Simulation summary

compound  space group  case  method  remark  result
Ru(CO)5 adsorbed on Al-terminated RuAl(100) precovered with 5.0 C2H5 per nm²  -  1.61 nm² cell  rev-vdW-DF2  a rough estimate, and no saddle  energy required to push the molecule through the adsorbed layer, relative to the gas 0.87 eV
the reaction MoOI3* → MoI3* + O* on Mo/Si-terminated tetragonal MoSi2(110)  -  -  rev-vdW-DF2  this method puts whole depositions too far uphill  reaction energy E_rxn, non-interacting separate adsorbates 0.30 eV
amorphous In-Ga-Zn oxide (In:Ga:Zn = 5:1:6)  -  O atom (of a hydroxyl; neighbours In at 2.09 Å (which has 6 O), Zn at 2.12 Å (4 O), In at 2.34 Å (5 O); H at 0.975 Å; 0.98 Å from the defect) at interstitial H (charge -1; as a hydroxyl; nearest metals Zn at 2.4 Å, In at 2.4 Å, Zn at 2.4 Å, In at 2.5 Å and Zn at 2.9 Å)  LAK ΔSCF on r2SCAN geometries  a learned potential made the glass; the structure isn't a minimum in HSE06; it may ionize in a larger cell; metals trap two of the electrons, and in HSE06 such forms are almost never as stable as charge +1; without the cell's charged background, about 0.2 eV higher per unit of positive charge  O 1s core-level binding energy shift relative to the O average in the defect-free film 1.50 eV
a single Si adatom on Si(100)-(2×1), with one H on each dimer atom  -  -  rev-vdW-DF2  the same calculation in r2SCAN+rVV10 missed its lab check on barriers; a lower route may have been missed; the adatom is metastable, as it's lower once it enters or rearranges the surface; it may sink or react before it hops; it has partly or wholly broken a bond of the surface  ΔE_hop, easy direction 1.123 eV; hopping diffusion barrier E_hop along the next-easiest direction after the easiest 1.161 eV
gas-phase protolysis Ir(EtCp)(CO)2 + N2H4 → Ir(NH2NH)(CO)2 + EtCpH  -  EtCpH: 1-ethylcyclopentadiene  ωB97X-D3(BJ)  -  entropy change from separated reactants to the transition state on the singlet potential energy surface at 298 K and 1 bar -171.4 J/(mol K); zero-point energy correction to the activation enthalpy from separated reactants (singlet pathway) -4.8 kJ/mol
otherwise unpassivated InN(10-10) surface  -  reaction CH3* + H* → CH4(g) (recombinative desorption) at two top atoms that face each other across a trough (In-CH3 and N-H), 1.61 nm² supercell  RPBE//r2SCAN+rVV10  r2SCAN+rVV10 missed its lab check on barriers  E_a 1.66 eV; reverse barrier from the adsorbed products 0.83 eV
amorphous Ga2O3 (a-Ga2O3)  -  Ga atom (neighbours O at 1.84, 1.88, 1.92 and 1.99 Å; nearest metal Ga at 2.72 Å; 1.82 Å from the defect) at an O vacancy with one H 2.5 Å away (charge 0; as H on metal; the missing O was bonded to 3 Ga; the metals nearest to the vacant site are Ga at 1.8 Å, Ga at 1.8 Å, Ga at 2.5 Å, Ga at 3.1 Å and Ga at 3.4 Å)  r2SCAN meta-GGA  a learned potential made the glass; this form is never the stable one in HSE06  spin-up minus spin-down s-electron count in the atomic PAW sphere 0.019 electrons; p-orbital spin population in the atom's PAW sphere 0.026 electrons; on-site d spin population (PAW sphere) 0.011 electrons
substitutional Cu on an Ga site near the amorphous Al2O3/amorphous InGa3Zn2O8 interface  -  0.4 Å from interface 1 in a-InGa3Zn2O8, coordinated by 4 O  r2SCAN meta-GGA  one site in one model; one charge is only metastable; the glass itself may hold the carrier; not converged with the cell's size  E(-1/-2) − E_V, with E_V of amorphous InGa3Zn2O8 1.83 eV
amorphous TiSi2O6  -  reaction Si-O + NH3 → Si-NH2 + H-O of one molecule with one Si-O bond, at one 1.6 Å bond picked as typical, with the attacked Si bonded to 4 O, and the leaving O to 1 Si and 2 Ti at angles of 100° and 151° to the bond, with the molecule beside it, before it reacts  r2SCAN+rVV10  a learned potential made the glass; other bonds change too  Bader atomic charge Q of the attacked silicon centre 3.23 e; net Bader charge on the departing O -1.48 e; Bader charge of the nitrogen from the molecule -1.25 e; Bader effective charge of the H atom that undergoes transfer 0.45 e
a-In-Zn-O (cation ratio In:Zn = 1:5)  -  In atom (bonded to 5 O; to 6 O without the defect; 2.45 Å from the defect) at an O vacancy holding two H (charge 0; as two H on metals; the missing O was bonded to 2 In and 2 Zn; nearest metals Zn at 1.9 Å, In at 2.2 Å, In at 2.5 Å, Zn at 2.7 Å and Zn at 3.6 Å)  r2SCAN meta-GGA  not checked against measurements; a learned potential made the glass; with the core hole its sign may differ  initial-state In 1s core-level shift (CLS) from the mean In binding energy in the defect-free film 0.22 eV; initial-state In 1s core-level binding energy shift relative to the same atom in the defect-free structure -0.01 eV
clean GaAs(110) surface  -  Si atom (in Cl5Si2; bonded to 2 Cl and Si, and to As of the surface) of reacted Si2Cl6 (split into Cl5Si2 (on As) and Cl (on Ga)), at a coverage of 0.74/nm²  r2SCAN on r2SCAN+rVV10 geometries  other products may be lower  ground-state partial charge on Si from Bader analysis 1.85 e; Bader atomic charge q(Si) in the core-hole final state, hole charge counted 0.72 e; core-hole-induced increase in the adsorbate's Bader electron count (overestimates CT) 0.82
In-Ga-Zn oxide (amorphous, 1:2:1 metal atomic ratio)  -  O atom (bonded to 1 In and 3 Zn; 3.29 Å from the defect) at interstitial H (charge +1; as a hydroxyl; nearest metals Zn at 2.4 Å, Ga at 2.4 Å, In at 2.6 Å, In at 2.6 Å and In at 2.7 Å)  r2SCAN meta-GGA  such values missed their lab check; a learned potential made the glass  C_Q (e²qQ/h) of ¹⁷O -2.13 MHz; quadrupolar asymmetry parameter η_Q 0.65
HBr/α-MoO3(010) adsorption system (3.1 molecules nm⁻², initially clean surface)  -  1.29 nm² supercell  r2SCAN+rVV10  a rebuilt layer, which a real surface needn't reach; from a provisional projection; the slab may be too thin  mean Br–Mo pair ICOHP for added Br located more than 0.6 Å below the topmost of its 1 bonded Mo -3.30 eV; average ICOBI(Br–Mo) (added Br bound to 1 Mo, one or more of which sit over 0.6 Å above it) 0.73
alpha-quartz SiO2  P3221  B on Si's site next to Sn on Si's site, in its lowest form at each charge  HSE06 hybrid DFT  not checked against measurements  lowest principal value of the defect elastic dipole, q = -1, Fermi energy at the valence-band maximum (expansion positive) -4.8 eV; intermediate principal double-force moment of the defect (elastic dipole, positive = expansive), charge -1, Fermi level at the top of the valence band -1.3 eV; highest elastic dipole principal value for the defect with charge -1, Fermi level at the top of the valence band (expansion positive) 4.0 eV
the gas-phase insertion TiCpCl3 + SiF2 → Ti(SiClF2)CpCl2  -  -  ωB97M-V//ωB97X-D3(BJ)  this method missed its lab check on activation energies  ΔH‡(298 K) relative to separated reactants on the singlet surface 2.7 kJ/mol
CoSi2 (cobalt disilicide)  Fm-3m  substitutional Rh impurity at the Co site (Rh_Co)  RPBE on r2SCAN geometries  not checked against measurements  heat of solution of rhodium (references: bulk Rh and bulk Co) -0.04 eV
hydroxylated MgO(111), with 13.1 bridging OH per nm²  -  O atom (bonded to Mo; accepting an H bond from O; one of 2 alike) of intact adsorbed MoO2Cl2, coverage 1.09 per nm²  r2SCAN on r2SCAN+rVV10 geometries  a bond of the surface opens; less sure, as electrons probably drifted into a level that the hole pulls down  Bader atomic charge q(O) in the core-hole final state, hole charge counted -0.55 e; core-hole-induced increase in the adsorbate's Bader electron count (overestimates CT) 0.26
CH3NHCH2CH2N(CH3)CH3 on Al-terminated NiAl(100)  -  -  detailed balance with unit sticking on optB88-vdW//rev-vdW-DF2  the same calculation in rev-vdW-DF2 missed its lab check on binding energies  log10(k_des/s⁻¹) at 200 °C -2.0; log10(k_des/s⁻¹) at 300 °C 1.8; log10(k_des/s⁻¹) at 400 °C 4.4
bulk crystalline MnCl2  R-3m  etch reaction MnCl2(s) + SMe2(g) → MnCl2(SMe2)(g)  ωB97M-V//r2SCAN+rVV10  only r2SCAN+rVV10 has a lab check's verdict  ΔE_rxn per atom removed (overall reaction) 1.53 eV
Ge/Si(001)-2×1 with its top layer made of Ge and nothing else adsorbed  -  reaction CH2CH(CH3)2* → H* + CH2C(CH3)2(g) (β-hydride elimination; the group's β H atom goes to a surface Ge atom that is two bonds from its site) at the two atoms of one dimer (Ge-CH2CH(CH3)2 and Ge-H), cell area 2.36 nm²  RPBE//r2SCAN+rVV10  not checked against measurements; a state with two lone dangling bonds may have a lower, spin-polarized form  E_a 1.37 eV; reverse barrier from the adsorbed products 0.43 eV; overall energy barrier including desorption (largest rise from any state to a subsequent one) 1.37 eV
Hf0.5Zr0.5O2/SiO2 on Si(001)  -  O atom (bonded to 2 Si at 1.63 Å with an angle of 169°; 4.6 Å from the defect's centre; 0.2 Å into the Si from the Si/SiO2 interface at the channel's lower face) at an O vacancy (charge 0; 2.3 Å into the amorphous SiO2 from the SiO2/Hf0.5Zr0.5O2 interface nearest the channel's lower face) in a stack  HSE06 hybrid DFT  one small model of the interface; includes a wider rearrangement of the stack  net charge on O from ground-state IAO population analysis -0.92 e
interstitial Mo inside the layer in free-standing monolayer 2H-WS2  -  -  HSE06 hybrid DFT  the same atoms are lower as another defect; such sites, shapes and spins missed their lab check  overall spin moment when the charge is -1 1 μB; separation between the Mo atom and its closest neighbour, W, for q = -1 2.24 Å; Bader (QTAIM) charge of the Mo atom, q = -1 0.90 e
bare rutile TiO2(110)  -  Si atom (in Cl3Si; bonded to 3 Cl, and to Ti of the surface) of the adsorbed product of the step Si2Cl6 → SiCl3* + SiCl3* (SiCl3 = trichlorosilyl), coverage 0.87 per nm²  r2SCAN on r2SCAN+rVV10 geometries  the product may have lower forms  ground-state partial charge on Si from Bader analysis 1.75 e; Bader atomic charge q(Si) in the core-hole final state, hole charge counted 1.39 e; core-hole-induced increase in the adsorbate's Bader electron count (overestimates CT) 0.38
V_O near the m-ZrO2(001)/a-SiO2 interface  -  in monoclinic ZrO2, 5.9 Å from interface 2, at a 3-Zr coordinated site  r2SCAN meta-GGA  one site in one model; the same calculation in HSE06 missed its lab check  effective correlation energy U_eff at charge state +1 0.44 eV; effective correlation energy U_eff at charge state 0 0.78 eV; effective correlation energy U_eff at charge state -1 0.14 eV